First-principles data

HSE06 hybrid DFT gives complex of one oxygen vacancy and 2 hydrogen atoms near the a-HfO2/a-InGaZn4O7 interface (depth in a-HfO2 = 5.4 Å, relative to interface 1) (remark: one site in one model; the defect moves or rebonds away from this site; a lower structure may be missing; the passivant doesn't stay bonded at the defect; not checked against measurements) an E_bind (>0 if bound) with respect to 2 separate H_i at 4.7 Å inside a-HfO2, EF at the a-InGaZn4O7 valence-band maximum of -1.98 eV, a binding energy, positive = bound, referenced to 2 separate H interstitial atoms 4.7 Å into the amorphous HfO2, at EF = E_mid(a-InGaZn4O7) of -1.98 eV and a binding energy relative to 2 separated H interstitials 4.7 Å deep in amorphous HfO2 (positive for binding), with the Fermi level at the a-InGaZn4O7 CBM of -1.98 eV.